Simulation summary

LAK on r²SCAN+rVV10 geometries run on S-doped 2H-WSe2 (P63/mmc) with 1% of Se sites substituted (3.2×10²⁰ cm⁻³), bulk layered compound, periodic impurities in the neutral charge state, lattice vectors from r2SCAN+rVV10 before doping, SOC off (remark: not checked against measurements) finished: shift of the valence band edge on doping (aligned at the host's cores) = 0.004 eV, spectral weight kept by the valence band edge = 100 %, share of the valence band edge on S = 0.3 %, shift of the conduction band edge on doping (aligned at the host's cores) = 0.004 eV, spectral weight kept by the conduction band edge = 100 %, share of the conduction band edge on S = 0.3 %
HSE06 on r²SCAN geometries run on AlSb (F-43m) with Si replacing 3.12% of the Sb atoms (5.4×10²⁰ cm⁻³), neutral dopants in a periodic supercell, lattice constants fixed at the undoped r2SCAN+rVV10 values, without SOC (remark: not checked against measurements) finished: shift of the valence band edge on doping (aligned at the host's cores) = 0.083 eV, spectral weight kept by the valence band edge = 99 %, share of the valence band edge on Si = 2.0 %, shift of the conduction band edge on doping (aligned at the host's cores) = 0.040 eV, spectral weight kept by the conduction band edge = 100 %, share of the conduction band edge on Si = 0.6 %